First-principles data

## orthorhombic Ho2BeAl2B7 (Amm2, #38)
a learned potential, on a structure that the potential relaxed and DFT didn't results
volume by a learned potential, on a structure that it relaxed and DFT didn't: 10.30 Å³ per atom
formation energy by a learned potential, on a structure that it relaxed and DFT didn't: -0.411 eV per atom
energy above rivals by a learned potential, on a structure that it relaxed and DFT didn't: 94 meV per atom

## hexagonal KBeP (P6_3/mmc, #194)
a learned potential, on a structure that the potential relaxed and DFT didn't results
volume by a learned potential, on a structure that it relaxed and DFT didn't: 20.47 Å³ per atom
formation energy by a learned potential, on a structure that it relaxed and DFT didn't: -0.547 eV per atom
energy above rivals by a learned potential, on a structure that it relaxed and DFT didn't: 13 meV per atom

## Zr2Nb (P-3m1)
a learned potential, on a structure that the potential relaxed and DFT didn't results
volume by a learned potential, on a structure that it relaxed and DFT didn't: 20.84 Å³ per atom
formation energy by a learned potential, on a structure that it relaxed and DFT didn't: 0.115 eV per atom
energy above rivals by a learned potential, on a structure that it relaxed and DFT didn't: 115 meV per atom

## rhombohedral Sc3CS2 (R-3m, #166)
a learned potential, on a structure that the potential relaxed and DFT didn't results
volume by a learned potential, on a structure that it relaxed and DFT didn't: 15.92 Å³ per atom
formation energy by a learned potential, on a structure that it relaxed and DFT didn't: -1.718 eV per atom
energy above rivals by a learned potential, on a structure that it relaxed and DFT didn't: 51 meV per atom

## orthorhombic HfSiP (Cmcm, #63)
a learned potential, on a structure that the potential relaxed and DFT didn't results
volume by a learned potential, on a structure that it relaxed and DFT didn't: 15.96 Å³ per atom
formation energy by a learned potential, on a structure that it relaxed and DFT didn't: -0.648 eV per atom
energy above rivals by a learned potential, on a structure that it relaxed and DFT didn't: 313 meV per atom

## cubic Y6Ga10C (Im-3m, #229)
a learned potential, on a structure that the potential relaxed and DFT didn't results
volume by a learned potential, on a structure that it relaxed and DFT didn't: 21.22 Å³ per atom
formation energy by a learned potential, on a structure that it relaxed and DFT didn't: -0.414 eV per atom
energy above rivals by a learned potential, on a structure that it relaxed and DFT didn't: 283 meV per atom

## tetragonal AuIn8Pb2 (P4/mmm, #123)
a learned potential, on a structure that the potential relaxed and DFT didn't results
volume by a learned potential, on a structure that it relaxed and DFT didn't: 25.79 Å³ per atom
formation energy by a learned potential, on a structure that it relaxed and DFT didn't: -0.016 eV per atom
energy above rivals by a learned potential, on a structure that it relaxed and DFT didn't: 52 meV per atom

## rhombohedral RbHfZr2As2Te2 (R-3m, #166)
a learned potential, on a structure that the potential relaxed and DFT didn't results
volume by a learned potential, on a structure that it relaxed and DFT didn't: 25.25 Å³ per atom
formation energy by a learned potential, on a structure that it relaxed and DFT didn't: -1.164 eV per atom
energy above rivals by a learned potential, on a structure that it relaxed and DFT didn't: 45 meV per atom

## orthorhombic K2SeS4 (P2_12_12_1, #19)
a learned potential, on a structure that the potential relaxed and DFT didn't results
volume by a learned potential, on a structure that it relaxed and DFT didn't: 30.51 Å³ per atom
formation energy by a learned potential, on a structure that it relaxed and DFT didn't: -0.624 eV per atom
energy above rivals by a learned potential, on a structure that it relaxed and DFT didn't: 79 meV per atom

## tetragonal HfTiTe (P4/nmm, #129)
a learned potential, on a structure that the potential relaxed and DFT didn't results
volume by a learned potential, on a structure that it relaxed and DFT didn't: 22.56 Å³ per atom
formation energy by a learned potential, on a structure that it relaxed and DFT didn't: -0.568 eV per atom
energy above rivals by a learned potential, on a structure that it relaxed and DFT didn't: 33 meV per atom

## monoclinic Sn4Ge13 (C2, #5)
a learned potential, on a structure that the potential relaxed and DFT didn't results
volume by a learned potential, on a structure that it relaxed and DFT didn't: 26.05 Å³ per atom
formation energy by a learned potential, on a structure that it relaxed and DFT didn't: 0.177 eV per atom
energy above rivals by a learned potential, on a structure that it relaxed and DFT didn't: 177 meV per atom

## orthorhombic Li4Bi2O (Cmmm, #65)
a learned potential, on a structure that the potential relaxed and DFT didn't results
volume by a learned potential, on a structure that it relaxed and DFT didn't: 17.01 Å³ per atom
formation energy by a learned potential, on a structure that it relaxed and DFT didn't: -1.096 eV per atom
energy above rivals by a learned potential, on a structure that it relaxed and DFT didn't: 49 meV per atom

## Nb2NiIn8 (P4/mmm)
a learned potential, on a structure that the potential relaxed and DFT didn't results
volume by a learned potential, on a structure that it relaxed and DFT didn't: 24.47 Å³ per atom
formation energy by a learned potential, on a structure that it relaxed and DFT didn't: 0.030 eV per atom
energy above rivals by a learned potential, on a structure that it relaxed and DFT didn't: 171 meV per atom

## hexagonal Be2GeN (P6_3/mmc, #194)
a learned potential, on a structure that the potential relaxed and DFT didn't results
volume by a learned potential, on a structure that it relaxed and DFT didn't: 9.86 Å³ per atom
formation energy by a learned potential, on a structure that it relaxed and DFT didn't: -0.416 eV per atom
energy above rivals by a learned potential, on a structure that it relaxed and DFT didn't: 351 meV per atom

## cubic SrPd3B (Pm-3m, #221)
a learned potential, on a structure that the potential relaxed and DFT didn't results
volume by a learned potential, on a structure that it relaxed and DFT didn't: 16.22 Å³ per atom
formation energy by a learned potential, on a structure that it relaxed and DFT didn't: -0.469 eV per atom
energy above rivals by a learned potential, on a structure that it relaxed and DFT didn't: 87 meV per atom

## BaPbGd2Ga2O8 (P21)
a learned potential, on a structure that the potential relaxed and DFT didn't results
volume by a learned potential, on a structure that it relaxed and DFT didn't: 13.97 Å³ per atom
formation energy by a learned potential, on a structure that it relaxed and DFT didn't: -2.786 eV per atom
energy above rivals by a learned potential, on a structure that it relaxed and DFT didn't: 45 meV per atom